Computed values

compound & space group & functional & result \\
\hline
hexagonal Lu$_{5}$Ni$_{19}$B$_{6}$ & #191 & DFT-r2SCAN & interband ε2 (3 eV) 10; interband ε2 (5 eV) 8.1 \\
tetragonal LaScAu$_{2}$ & #123 & DFT-r2SCAN & interband ε2 (0.5 eV) 53; interband ε2 (0.75 eV) 46; interband ε2 (1 eV) 32; interband ε2 (1.25 eV) 21; interband ε2 (1.5 eV) 16; interband ε2 (2 eV) 14 \\
CuAg4Au4 & I4/mmm & DFT-r2SCAN & interband ε2 (0.5 eV) 91; interband ε2 (0.75 eV) 25; interband ε2 (1 eV) 10; interband ε2 (1.25 eV) 5.0; interband ε2 (1.5 eV) 2.9; interband ε2 (2 eV) 1.8 \\
orthorhombic Ag$_{5}$SiS$_{4}$ & #59 & DFT-r2SCAN & interband ε2 (0.5 eV) 0.60; interband ε2 (0.75 eV) 0.03; interband ε2 (1 eV) 0.27; interband ε2 (1.25 eV) 0.75; interband ε2 (1.5 eV) 3.2; interband ε2 (2 eV) 3.7 \\
cubic HfRh$_{3}$ & #221 & DFT-r2SCAN & interband ε2 (3 eV) 25; interband ε2 (5 eV) 12 \\
tetragonal HfZrMoAu & #99 & DFT-r2SCAN & interband ε2 (0.5 eV) 64; interband ε2 (0.75 eV) 44; interband ε2 (1 eV) 26; interband ε2 (1.25 eV) 25; interband ε2 (1.5 eV) 20; interband ε2 (2 eV) 19 \\
hexagonal CaCo$_{2}$Ga$_{9}$ & #191 & DFT-r2SCAN & interband ε2 (3 eV) 25; interband ε2 (5 eV) 9.0 \\
trigonal La$_{2}$SbS & #164 & r²SCAN+rVV10 & interband ε2 (3 eV) 7.8; interband ε2 (5 eV) 6.1 \\
hexagonal La$_{3}$RhPd$_{2}$In$_{3}$ & #189 & DFT-r2SCAN & interband ε2 (3 eV) 11; interband ε2 (5 eV) 7.7 \\
Bi2Pd3RhO8 & P-1 & DFT-r2SCAN & interband ε2 (0.5 eV) 5.3; interband ε2 (0.75 eV) 3.0; interband ε2 (1 eV) 2.6; interband ε2 (1.25 eV) 1.9; interband ε2 (1.5 eV) 2.4; interband ε2 (2 eV) 4.7 \\
monoclinic Ca$_{3}$Zn$_{7}$Ga$_{4}$ & #12 & DFT-r2SCAN & interband ε2 (0.5 eV) 53; interband ε2 (0.75 eV) 46; interband ε2 (1 eV) 42; interband ε2 (1.25 eV) 41; interband ε2 (1.5 eV) 38; interband ε2 (2 eV) 24 \\
trigonal AgGaAl & #156 & DFT-r2SCAN & interband ε2 (0.5 eV) 109; interband ε2 (0.75 eV) 79; interband ε2 (1 eV) 76; interband ε2 (1.25 eV) 62; interband ε2 (1.5 eV) 36; interband ε2 (2 eV) 25 \\
rhombohedral Zr$_{3}$Au$_{2}$Al$_{7}$ & #166 & DFT-r2SCAN & interband ε2 (3 eV) 17; interband ε2 (5 eV) 11 \\
TmPtSn & P-62m & DFT-r2SCAN & interband ε2 (3 eV) 17; interband ε2 (5 eV) 8.4 \\
Ni3ZnB2 & C2/m & DFT-r2SCAN & interband ε2 (0.5 eV) 69; interband ε2 (0.75 eV) 47; interband ε2 (1 eV) 27; interband ε2 (1.25 eV) 20; interband ε2 (1.5 eV) 19; interband ε2 (2 eV) 20 \\
tetragonal NbNi$_{9}$Ga$_{2}$ & #123 & DFT-r2SCAN & interband ε2 (0.5 eV) 35; interband ε2 (0.75 eV) 52; interband ε2 (1 eV) 62; interband ε2 (1.25 eV) 69; interband ε2 (1.5 eV) 60; interband ε2 (2 eV) 27 \\
HfTaIr6 & P4/mmm & DFT-r2SCAN & interband ε2 (3 eV) 29; interband ε2 (5 eV) 14 \\
monoclinic NaGe$_{6}$As$_{6}$ & #12 & DFT-r2SCAN & interband ε2 (0.5 eV) 16; interband ε2 (0.75 eV) 9.2; interband ε2 (1 eV) 4.6; interband ε2 (1.25 eV) 3.1; interband ε2 (1.5 eV) 3.2; interband ε2 (2 eV) 5.1 \\
orthorhombic NiPt$_{3}$ & #44 & DFT-r2SCAN & interband ε2 (0.5 eV) 147; interband ε2 (0.75 eV) 83; interband ε2 (1 eV) 53; interband ε2 (1.25 eV) 35; interband ε2 (1.5 eV) 31; interband ε2 (2 eV) 21 \\
tetragonal Y$_{2}$Pt$_{4}$GaSn$_{3}$ & #115 & DFT-r2SCAN & interband ε2 (0.5 eV) 61; interband ε2 (0.75 eV) 36; interband ε2 (1 eV) 27; interband ε2 (1.25 eV) 21; interband ε2 (1.5 eV) 15; interband ε2 (2 eV) 9.6 \\
tetragonal HfCu$_{4}$Si$_{2}$ & #136 & DFT-r2SCAN & interband ε2 (3 eV) 14; interband ε2 (5 eV) 9.8 \\
orthorhombic NbPt$_{6}$Cu$_{5}$ & #65 & DFT-r2SCAN & interband ε2 (3 eV) 18; interband ε2 (5 eV) 6.5 \\
CaMnPdAs2 & I-4m2 & DFT-r2SCAN & interband ε2 (3 eV) 10; interband ε2 (5 eV) 6.3 \\
YAuAs2 & Cmce & DFT-r2SCAN & interband ε2 (3 eV) 16; interband ε2 (5 eV) 8.6 \\